Simulation summary

## a (10-11) grain boundary in Ru
r²SCAN results
specific grain-boundary energy: 0.571 J/m²
GB excess volume: 0.0591 Å
grain boundary specific resistivity: 0.2857 fΩ m²